DFT results

We ran r²SCAN on PBEsol geometries on randomly distributed C vacancies in tungsten carbide (P-6m2) (C-site fraction 24%, overall site fraction 11.8/100) and found that its g(EF), electronic density of states per atom at the Fermi level is 0.35 states/(eV atom).
We ran DFT (r2SCAN) on an O atom (bonded to 2 In and 1 Zn; 3.07 Å from the defect) at an O vacancy holding one H (charge -1; as H on metal; the missing O was bonded to 4 In; nearest metals Ga at 1.7 Å, In at 1.7 Å, In at 1.8 Å, In at 3.2 Å and Zn at 3.6 Å) in amorphous mixed oxide of indium, gallium and zinc in the atomic proportions 4:1:1 (remark: such values missed their lab check; a learned potential made the glass; it may ionize in a larger cell; metals trap two of the electrons, and in HSE06 such forms are almost never as stable as charge +1) and found that its ¹⁷O C_Q is 4.85 MHz and its quadrupolar asymmetry is 0.32.
When the reaction AsFCl2(g) → AsCl2(g) + F(g) is calculated with r²SCAN-D4//ωB97X-D3(BJ) (remark: not checked against measurements), the bond strength (BDE, 0 K) is 4.50 eV.
When the aqueous oxidation of the In-Sb bond of InCl2(H2O)-SbH2 (a cluster model of InSb) by Br2 (3 further explicit waters, etchant at 1 mol/L, one-step oxidation) is calculated with PBE0-D3(BJ)/SMD//B3LYP-D4 (remark: this method missed its lab check; in ωB97M-V/SMD it lies below a neighboring minimum, so is no barrier from that side; includes the metal's uptake of water; the metal may hold too few waters), the relative free energy of the TS (In-Sb and Br-Br cleavage with In-Br and Sb-Br formation, separated reactants = 0, 25 °C) is 16.2 kJ/mol.
When one Al atom on free-standing monolayer 1T-HfS2 with two S vacancies, one in each face and as close as they can be (at the transition state for passing through) is calculated with r²SCAN+rVV10, the magnitude of z relative to the sheet midplane is 0.00 Å, the Bader charge of Al is 0.38 e, the shortest Al–Hf interatomic distance is 2.61 Å and the E_def of the sheet is 1.67 eV.
When SiF2I on Si-terminated Mo5Si3(110) is calculated with r²SCAN+rVV10//rev-vdW-DF2 (remark: the same calculation in rev-vdW-DF2 missed its lab check), the ΔE_form (ref. HF(g), SiH4(g), HI(g), H2(g)) is -4.45 eV.
We ran HSE06 on r²SCAN geometries on an O atom (neighbours Ga at 1.90 Å (which has 5 O), In at 2.06 Å (4 O), In at 2.18 Å (6 O); 2.57 Å from the defect) at interstitial H (charge -1; as H on metal; nearest metals Zn at 1.7 Å, In at 2.0 Å, Zn at 3.0 Å, In at 3.0 Å and Zn at 3.5 Å) in amorphous In-Ga-Zn oxide (In:Ga:Zn = 2:1:3) (remark: such values missed their lab check; a learned potential made the glass; usually not the lowest form at this charge) and found that its ¹⁷O C_Q is 5.08 MHz and its quadrupolar asymmetry is 0.64.
We ran DD-RSH-CAM on an As(O) center in ordered Hf0.5Zr0.5O2 (Cmmm) (occupying the 4g lattice site, which has 1 hafnium and 2 zirconium nearest neighbours at 2.10 Å on average) (remark: an unsure finite-size correction; this method missed its lab check) and found that its transition level ε(+5/+3) measured from the VBM is 3.49 eV and its transition level ε(+5/+3) measured down from the CBM is 2.96 eV.
When the 180° domain wall on (100) in tetragonal BaTiO3 (at -1.5% biaxial strain across the polar axis) is calculated with DFT (PBEsol) (remark: the same calculation in r2SCAN+rVV10 missed its lab check), the domain wall thickness 2ξ from a hyperbolic tangent fit is 2.2 Å.
When iridium (Fm-3m) (under uniaxial tension along [111], all other stress components relaxed) is calculated with DFT (r2SCAN), the small-strain Young's modulus is 670 GPa.
We ran DFT (PBEsol) on one adsorbed Ir atom on the bare (100) surface of ZrN (not reacted with the substrate) (remark: the same calculation in r2SCAN+rVV10 missed its lab check) and found that its Eb = E_slab + E_atom − E_slab+atom is 6.19 eV.
When F at the Σ9 (221)[1-10] symmetric tilt grain boundary in fcc Cu (substitutional solute on the Cu site, 2.61 atoms nm⁻²) is calculated with LAK + Landauer transport (remark: the same calculation in r2SCAN missed its lab check on pure metals' clean boundaries), the added area-specific resistance vs. the undoped boundary is 0.271 fΩ m², the RA product is 0.524 fΩ m², the mean electron reflection probability is 37.4 % and the areal Landauer conductance is 0.7126 ×10¹⁵ S/m².
When an As(C) center in diamond (carbon) (in the q = +1 charge state) is calculated with DFT (PBEsol) (remark: from a small supercell, whose images affect the defect strongly), the diagonal element of the isotropic on-site force-constant matrix of As is 54.7 eV/Å².
When methanethiol adsorbed on amorphous HfO2 with 6.7 OH per nm² (1.19 nm² cell) is calculated with transition-state theory on optB88-vdW//r²SCAN+rVV10 (remark: not checked against measurements; one patch of a glass that a learned potential made), the activation energy for molecular desorption from the Arrhenius equation at 250 °C is 0.77 eV, the common logarithm of k_des in s⁻¹ for the molecularly adsorbed species leaving intact at 150 °C is 7.2, the common logarithm of k_des in s⁻¹ for the molecularly adsorbed species leaving intact at 250 °C is 9.0, the common logarithm of k_des in s⁻¹ for the molecularly adsorbed species leaving intact at 350 °C is 10.2 and the common logarithm of k_des in s⁻¹ for the molecularly adsorbed species leaving intact at 450 °C is 11.0.
When dissociative electron attachment to gas-phase InOCl yielding O⁻ and InCl is calculated with ωB97M-V//ωB97X-D3(BJ) (remark: not checked against measurements), the reaction threshold energy from thermochemistry at 0 K is 0.60 eV.
When inward O diffusion at Pd(111) (from the most stable adsorbed state of O to its most stable absorbed state at depth ≤ 2.15 Å, at 1.7 atoms/nm²) is calculated with RPBE + harmonic transition-state theory on rescaled rev-vdW-DF2 geometries and vibrations, the log₁₀[k(200 °C)/s⁻¹] is -10.7, the log₁₀[k(300 °C)/s⁻¹] is -6.6 and the log₁₀[k(400 °C)/s⁻¹] is -3.6.
When the reaction aniline → NHPh* + H* (by N-H scission) on Cu2O(100) with bridging OH at an areal density of 5.6/nm², standing in for copper's native oxide (slab cell with a surface area of 1.43 nm²) is calculated with rev-vdW-DF2//r²SCAN+rVV10 (remark: r2SCAN+rVV10 missed its lab check on barriers), the activation barrier from the adsorbed state is 0.74 eV and the ETS relative to the separated reactants is -0.02 eV.
When a P(Si) center in β-silicon nitride (P6_3/m) (charge 0, spin 1/2, about C1 symmetry, nucleus: Si with 4 N at 1.72 to 1.74 Å, 3.15 Å from the atom with the most spin) is calculated with hybrid DFT (HSE06) (remark: this charge is never the stable one; the isotropic part lacks core polarization), the ²⁹Si isotropic hyperfine coupling constant is -130 MHz and the ²⁹Si anisotropic HFCC A_aniso (A∥ = A_iso + 2A_aniso) is -8.11 MHz.
When the gas-phase ion-pair formation e⁻ + ScCl2(OiPr) → ScCl2⁻ + OiPr⁺ (rearranged) + e⁻ is calculated with r²SCAN-D4//ωB97X-D3(BJ) (remark: not checked against measurements), the reaction threshold energy from thermochemistry at 0 K is 9.32 eV.
When F on P's site in zinc-blende AlP (F-43m) (neutral, F relaxed off the site, like an interstitial beside a vacancy, 1e20 defects/cm³) is calculated with PBEsol (partly with r²SCAN force constants) + T-matrix and Boltzmann transport (remark: the same calculation in r2SCAN missed its lab check), the κ_lat at 300 K with boundary scattering (L = 20 nm) is 8.44 W/m·K, the κ_lat at 300 K with boundary scattering (L = 100 nm) is 14.5 W/m·K and the κ_lat at 300 K with boundary scattering (L = 1000 nm) is 22.4 W/m·K.
We ran r²SCAN ΔSCF on r²SCAN+rVV10 geometries on a Cl atom (bonded to Al and 2 Ru of the surface) of reacted WOCl4 (split into Cl3OW (on Al and Ru) and Cl (on Al and Ru)) on bare RuAl(110) surface (surface coverage 1.00 nm⁻²) (remark: its lab check passed, but had no case like this; other products may be lower) and found that its EB(Cl 2p3/2) (EF = 0, calibrated to one experimental line) is 198.62 eV.
When an O atom (of a hydroxyl; neighbours Ga at 1.91 Å (which has 4 O), Zn at 2.02 Å (4 O), In at 2.53 Å (5 O); H at 0.975 Å; 0.98 Å from the defect) at interstitial H (charge +1; as a hydroxyl; nearest metals Ga at 2.4 Å, Zn at 2.5 Å, Ga at 2.9 Å, In at 3.0 Å and In at 3.0 Å) in amorphous mixed oxide of indium, gallium and zinc in the atomic proportions 1:3:2 is calculated with LAK ΔSCF on r²SCAN geometries (remark: a learned potential made the glass; without the cell's charged background, about 0.2 eV higher per unit of positive charge), the core-electron binding energy shift ΔCEBE of O 1s from the O mean in the defect-free film is 2.03 eV.
We ran DFT (r2SCAN) on tantalum diffusing by the vacancy mechanism in ditungsten nitride (I4_1/amd) (substituting for W, as a complex with a vacant W site) (remark: this method missed its lab check; may be off by 1 eV or more, as the host rearranges round the W vacancy; the host's order may not be its lowest; the ideal crystal is unstable in this method; a lower path may be missing) and found that its activation energy of diffusion at a fixed vacancy concentration is 4.72 eV.
We ran DFT-LDA on AlN (wurtzite), Mg content 16.7% and Ta content 8.33% of cation sites ((0001) monodomain film, in-plane biaxial strain -1%, a single quasi-random Al36Mg8Ta4N48 configuration) (remark: not checked against measurements) and found that its elastic constant C11 is 344 GPa, its elastic constant C12 is 149 GPa, its elastic constant C13 is 120 GPa, its elastic constant C33 is 299 GPa and its elastic constant C44 is 94 GPa.